DFT results

MnAg₂S₂ (space group Cc, no. 9) by a study of an altermagnet's splitting in HSE06 (with r2SCAN's k-mesh correction) (remark: from a coarse k-mesh) => average altermagnetic spin splitting (HSE06) 0.047 eV
Fe₂Li₂TeSe₃ (space group C2, no. 5) by a study of an altermagnet's splitting in HSE06 (with r2SCAN's k-mesh correction) (remark: from a coarse k-mesh) => average altermagnetic spin splitting (HSE06) 0.130 eV
Cr₂MgK₄F₁₁ (space group C2/c, no. 15) by a study of an altermagnet's splitting in HSE06 (with r2SCAN's k-mesh correction) (remark: from a coarse k-mesh) => average altermagnetic spin splitting (HSE06) 0.098 eV
beta-sodium ferrite by a study of an altermagnet's splitting in HSE06 (with r2SCAN's k-mesh correction) => average altermagnetic spin splitting (HSE06) 0.024 eV
CrFe₂Cl₆ (space group Pnnm, no. 58) by a study of an altermagnet's splitting in HSE06 (with r2SCAN+U's k-mesh correction) (remark: from a coarse k-mesh) => average altermagnetic spin splitting (HSE06) 0.060 eV
Mo₂KCl₅F₂ (space group C2, no. 5) by a study of an altermagnet's splitting in HSE06 (with r2SCAN's k-mesh correction) (remark: from a coarse k-mesh) => average altermagnetic spin splitting (HSE06) 0.023 eV
MnBO₃ (space group Pnma, no. 62) by a test of r2SCAN+U's magnetic order (no splitting calculated) => average altermagnetic spin splitting (HSE06) 0.000 eV
SnMn₂OF₄ (space group Imm2, no. 44) by a study of an altermagnet's splitting in HSE06 (with r2SCAN's k-mesh correction) (remark: from a coarse k-mesh) => average altermagnetic spin splitting (HSE06) 0.010 eV